First-principles data

r2SCAN run on Sr4Rh3C5 [C2/m] finished: elastic constant (C46) = 2.6 GPa
r2SCAN+rVV10 run on ZnAu2GeTe4 [I-42m] finished: quadrupole coupling size (Ge) = 6.40 MHz, highest NQR line (Ge) = 1.07 MHz, field gradient Vzz (Te) = 39.0 ×10²¹ V/m², field gradient's asymmetry (Te) = 0.20
r2SCAN+rVV10 run on Dy2GeI2 [P-3m1] (remark: 4f levels left out) finished: calculated band gap = 0.3 eV
r2SCAN run on Zr6Co2Ag [Immm] finished: mean interband ε2 from 800 to 2500 nm = 50
r2SCAN run on CaPd2SnSb [P4/nmm] finished: mean Bader basin volume (Ca) = 15.0 Å³, mean Bader basin volume (Pd) = 23.0 Å³, mean Bader basin volume (Sn) = 23.5 Å³, mean Bader basin volume (Sb) = 26.3 Å³
r2SCAN run on AgZn3Ga [Cmcm] (remark: metallic, and in good metals electrons carry most of the heat) finished: bulk over shear modulus = 2.21, longitudinal sound speed = 4.15 km/s, transverse sound speed = 2.20 km/s, mean sound speed = 2.46 km/s, Debye temperature = 293 K, minimum lattice thermal conductivity = 0.76 W/(m K)
r2SCAN run on ZrPd4Zn5 [P4/mmm] finished: mean Bader basin volume (Zr) = 16.5 Å³, mean Bader basin volume (Pd) = 17.0 Å³, mean Bader basin volume (Zn) = 12.7 Å³
r2SCAN shifted to the HSE06 gap run on Y4Al2O9 [P21/c] finished: refractive index at long wavelengths = 1.81, electronic permittivity = 3.27, refractive index at 589 nm = 1.83, birefringence at long wavelengths = 0.020, birefringence at 589 nm = 0.021, Abbe number = 50; vs experiment: Y4Al2O9 (phase not stated): refractive index = 1.76 (sputtered film, visible range)
r2SCAN+rVV10 run on Ca3In5Br12 [P-62m] finished: colour CIELAB (L*) = 46, colour CIELAB (a*) = -1, colour CIELAB (b*) = -5, colour CIELAB (C*) = 5
r2SCAN run on Hf2BN [Cmcm] finished: electrons per atom (filled shells, Hf 5d) = 2.7, band centre from the Fermi level (filled shells, Hf 5d) = -3.68 eV, electrons per atom (filled shells, B 2p) = 2.5, band centre from the Fermi level (filled shells, B 2p) = -4.09 eV, electrons per atom (filled shells, N 2p) = 4.1, band centre from the Fermi level (filled shells, N 2p) = -5.89 eV
r2SCAN+U run on CdIn2NpCl8 [P2/m] finished: mean Bader basin volume (Cd) = 17.6 Å³, mean Bader basin volume (In) = 31.0 Å³, mean Bader basin volume (Np) = 18.6 Å³, mean Bader basin volume (Cl) = 34.2 Å³
r2SCAN+rVV10 run on C12H9Cl2N5OZn2 [C2/c] finished: mean Bader basin volume (Zn) = 11.9 Å³, mean Bader basin volume (C) = 9.7 Å³, mean Bader basin volume (O) = 18.1 Å³, mean Bader basin volume (N) = 13.7 Å³, mean Bader basin volume (H) = 5.7 Å³, mean Bader basin volume (Cl) = 34.5 Å³